First-principles data

compound & case & functional & weight of F-centered 2p orbitals in the relaxed anion's excess-electron orbital [%] & weight of I-centered 5s orbitals in the relaxed anion's excess-electron orbital [%] & r_rms of the extra electron's orbital in the relaxed anion [Å] \\
\hline
gaseous IF7 & name: iodine heptafluoride & ωB97M-V//ωB97X-D3(BJ) & 68 & 29 & 1.9 \\